Computed values

| Compound | Space group | Case | Functional | Result |
|---|---|---|---|---|
| EuNi2As2 (europium nickel arsenide) | P4/nmm | - | PBE | ΔH_f -0.75 eV per atom |
| LiSnP (lithium tin phosphide) | P63mc | - | HSE06 | calculated E_g^dir 1.33 eV |
| Hg3Tl2Se3S | P-1 | - | HSE06 | calculated E_g^dir 2.08 eV |
| NaClF2 | C2/m | - | r2SCAN | density ρ 2.48 g/cm^3; energy of cohesion 2.77 eV per atom |
| CsBaBiO4 (cesium barium bismuth oxide) | I4mm | - | r2SCANh | ΔH_f -1.75 eV per atom |
| GeReO4 | I41md | - | r2SCAN | net spin moment 0.00 Bohr magnetons per atom |
| Cs2NiAs4 (cesium nickel arsenide) | Cccm | - | r2SCAN | ΔH_f -0.31 eV per atom |
| Lu2Mn3Si5 (lutetium manganese silicide) | P4/mnc | double counting: fixed, kelvin: 600 | PBEsol+DMFT at 600 K with a fixed double counting, paramagnetic | DMFT spectral gap in the paramagnetic state 0.0 eV; DMFT mass enhancement 2.2; DMFT Sommerfeld coefficient C_el/T per formula unit 52.8 mJ/(mol K²); maximum persistent local moment μ_loc (one Cartesian component, paramagnetic DMFT) 1.1 μ_B; largest DMFT instantaneous on-site magnetic moment (z component) 2.20 μ_B |
| perovskite NiKF3 | - | - | r2SCAN | net spin moment 0.00 Bohr magnetons per atom |
| K3P | P63/mmc | - | r2SCAN | density ρ 1.76 g/cm^3; signed distance to the hull of all other phases (positive above) -47 meV per atom; energy of cohesion 1.83 eV per atom |
| Mg2Zn5Te7 (magnesium zinc telluride) | I-4m2 | - | r2SCAN | net spin moment 0.00 Bohr magnetons per atom |
| BeLiBN2 | P2/m | - | HSE06 | calculated E_g^dir 4.68 eV |